| crystal | symmetry | method | remark | result |
|---|---|---|---|---|
| LiO₂ | R3̄m | r²SCAN | the magnetic order is undecided | net magnetic moment μ 0.00 μB/atom |
| AgCuInGaSe₄ | I4̄ | HSE | - | calculated direct band gap 1.04 eV |
| P₄O₆S₂ | C2/c | r2SCAN+D4 | - | average volume per atom 18.0 Å³ per atom |
| CsZnScTe₃ | Cmcm | r²SCAN | - | crystal density 5.01 g/cm³; E_compound − E_competing phases -24 meV atom⁻¹; cohesion energy 3.36 eV per atom |